First-principles data

CdMg2ZnS4 in P3m1, #156, 30% unlike-species pairs, P3m1 ordering
functional: SevenNet-l3i5 (machine-learned potential)
energy difference ΔE with respect to the P3m1 arrangement having 20% dissimilar-atom pairs: 1.540 meV per atom

MgCd2HgTe4 in P3m1, #156, 10% unlike-species pairs, P3m1 ordering
functional: AM05
remark: doubtful: it includes the strain energy of another functional's geometry
energy difference ΔE with respect to the P3m1 arrangement having 20% dissimilar-atom pairs: -1.181 meV per atom